Simulation summary

compound; case; functional; remark; core-level C 1s binding-energy shift (relative to C bonded to 2 H, N and C in gaseous Ta(NtBu)(NEt2)3, a mean over 6 such atoms) [eV]; initial-state part of the C 1s shift (relative to C bonded to 2 H, N and C in gaseous Ta(NtBu)(NEt2)3, a mean over 6 such atoms) [eV]; final-state (screening) part of the C 1s shift (relative to C bonded to 2 H, N and C in gaseous Ta(NtBu)(NEt2)3, a mean over 6 such atoms) [eV]
hydroxylated monoclinic HfO₂ (001) facet with 7.6 μ-OH groups per nm²; "C atom (in C12H29N3Ta; bonded to 2 H, N and C; one of 4 alike) of the adsorbed product of the step O-H* + Ta(NtBu)(NEt2)3 → O-Ta(NtBu)(NEt2)2* + HNEt2, coverage 0.95 per nm²"; r²SCAN ΔSCF on r²SCAN+rVV10 geometries; "not checked against measurements; the product may have lower forms"; -0.49; 0.33; -0.82